Computed values

Compound & Space group & System & Method & Result \\
\hline
Fe$_{3}$TaO$_{7}$ & No. 12 & - & r2SCAN+U+rVV10 & cell volume per atom 13.2 A^3/atom \\
Si$_{2}$Bi$_{2}$Se & No. 2 & - & r2SCAN+rVV10 & mass per unit volume 6.35 g/cm^3; energy relative to the most stable decomposition products 77 meV atom⁻¹; crystal binding energy relative to isolated atoms 3.57 eV/atom \\
Mg$_{5}$Se$_{3}$ & No. 63 & - & r2SCAN+rVV10 & E$_{form}$ -1.07 eV/atom \\
YZr$_{5}$O$_{9}$Se$_{2}$F & No. 25 & - & r2SCAN & E$_{form}$ -3.38 eV/atom \\
FeCoGa & No. 164 & - & r2SCAN & compression modulus 156 GPa \\
Pb$_{2}$MnSi$_{2}$O$_{7}$Cl & No. 100 & - & HSE06 & highest magnetic moment on any atom 3.26 μ_B; magnetization 0.00 T; energy of the lowest non-ferromagnetic order relative to the ferromagnetic state -30 meV per magnetic atom \\
CaCu$_{2}$Co$_{2}$AuGe$_{2}$O$_{12}$ & No. 48 & - & r2SCAN & total magnetic moment per atom 0.05 μ_B/atom \\
Cu4VO4 & C2/c & - & r2SCAN+U & total magnetic moment per atom 0.00 μ_B/atom \\
Ge3As2Te6 & R-3m & - & vdW-DF3-opt2 & total magnetic moment per atom 0.00 μ_B/atom \\
TaNb$_{2}$Te$_{5}$ & No. 20 & - & r2SCAN+rVV10 & E$_{form}$ -0.48 eV/atom \\
K$_{2}$Sr$_{3}$Si$_{8}$ & No. 1 & non-spin-polarized & r2SCAN & E$_{form}$ -0.24 eV/atom \\
MnNiGe & F-43m & - & r2SCAN & mass per unit volume 7.12 g/cm^3; energy relative to the most stable decomposition products 87 meV atom⁻¹; crystal binding energy relative to isolated atoms 4.17 eV/atom; Fermi-level density of states 0.49 per eV per atom \\
Ru$_{3}$As$_{2}$ & No. 194 & - & r2SCAN+rVV10 & E$_{form}$ 0.11 eV/atom \\
CoGeS$_{4}$ & No. 10 & - & r2SCAN+rVV10 & magnetization 0.00 T; absolute spin polarisation at the Fermi level 0.00 % \\
BaCoInO$_{4}$ & No. 11 & - & r2SCAN+U & cell volume per atom 14.7 A^3/atom \\
Cu$_{2}$TiO$_{4}$ & No. 2 & - & r2SCAN & highest magnetic moment on any atom 0.62 μ_B; magnetization 0.00 T; energy of the lowest non-ferromagnetic order relative to the ferromagnetic state -28 meV per magnetic atom \\